DFT results

Within r2SCAN, Sc4Rh7Ge6 in Im-3m is found to have a formation energy of -0.98 eV per atom.
Within HSE06, Gd2Ti2O5Te2 in I4/mmm is found to have a calculated least direct gap of 0.06 eV.
Within r2SCAN, a (150)-oriented surface of Ti3GaC in Cmcm is found to have a work function of 3.76 eV.
Li2Cu5Si4O14 in P-1 was studied in r2SCAN+U, where its net magnetic moment equals 0.00 μB per atom.